Calculated properties

Q: What does DFT (PBEsol) give for Au₂Cu₃NiBi₂ [Amm2, no. 38]?
A: The N(E) within ~0.2 eV of EF is 0.407 states/eV per atom.

Q: What does optPBE-vdW give for NiAlCl₆ [C2/m, no. 12]?
A: The N(E) within ~0.4 eV of EF is 0.327 states/eV per atom, the spin polarization near the Fermi level is 79.34 % and the highest spin magnetic moment among all atomic sites is 0.671 μB.

Q: What does DFT (PBEsol) give for CsKTeSe [P3m1, no. 156]?
A: The volume per atom is 42 Å³/atom.

Q: What does r2SCAN meta-GGA give for La₄SnPTe₂ [P2/m, no. 10] (remark: doubtful: it includes the strain energy of another functional's geometry)?
A: The E_form is -1.6 eV/atom.